Calculated properties

Nb1 Ti5 (010) surface in Amm2, 9.8-Å-thick slab; vdW-DF2; WF: 2.95 eV